First-principles data

Calculations on chalcopyrite zinc germanium arsenide ((110)-plane biaxial strain: +3.6%, cell clamped out of plane) with PBEsol yield a ΔE vs. the undeformed cell of 27.40 meV per atom and an average in-plane stress (tensile positive) of 5.033 GPa. Calculations on Sr2CN2F2 in P-3m1, no. 164 (+0.5% uniaxial deformation along [1-100]) with optPBE-vdW yield a ΔE vs. the undeformed cell of 0.060 meV per atom and a uniaxial stress (tension positive) of 0.333 GPa. With SevenNet-l3i5 (machine-learned potential), we obtain for full-Heusler NbFe2Al (biaxial ε_∥ = -1%, (110) plane) a ΔE vs. the undeformed cell of 2.724 meV per atom and an average in-plane stress (tensile positive) of -3.410 GPa. Calculations on ST12 germanium ([110], [001] shear strain component = +2.25%) with r2SCAN yield a ΔE vs. the undeformed cell of 1.866 meV per atom and a shear stress τ of 1.268 GPa.